## Ba₂Ga₃Pd₄Sn (P4̄m2)
r2SCAN results
absorption cross section per unit volume of a small sphere in water from 400 to 700 nm: 34 μm²/μm³
absorption cross section per unit volume of a small sphere in water from 700 to 1350 nm: 4.3 μm²/μm³